r2SCAN gives MgN14P8 (Cmcm) an electron effective mass along the c axis of 0.37 m₀, an electron m* (∥ b) of 1.1 m₀ and a me* along a of 1.2 m₀.
r²SCAN+rVV10 gives Fr2LiAlAs2 (Ibam) an electron effective mass along the c axis of 0.16 m₀, a me* along a of 0.17 m₀ and an electron m* (∥ b) of 0.21 m₀.
r²SCAN+rVV10 predicts that C10H13ClN2O4 (P21) has an electron m* (∥ b) of 5.4 m₀ and a me* along a of 12 m₀.
r²SCAN+rVV10 predicts that NaPaRb2Se4 (P2/m) has an electron m* (∥ b) of 3.1 m₀.
r2SCAN predicts that CsOsTeO6 (Imma) has an electron effective mass along the c axis of 0.88 m₀, an electron m* (∥ b) of 1.2 m₀ and a me* along a of 2.0 m₀.
r²SCAN+U gives CeCm(PO4)2 (I-4m2) an electron eff. mass (ab plane) of 28 m₀ and an electron effective mass along the c axis of 25 m₀.
r²SCAN+U+rVV10 predicts that Cl6In2KTi (P-1) has an electron effective mass at 5° from the b axis of 2.9 m₀, a me* at 23° from the ab-plane normal of 5.3 m₀ and a mn* at 8° to the bc-plane normal of 9.7 m₀.
r²SCAN+rVV10 predicts that Ba2MnTeSe2 (Pnma) has an electron m* (∥ b) of 0.49 m₀, a me* along a of 0.71 m₀ and an electron effective mass along the c axis of 0.81 m₀.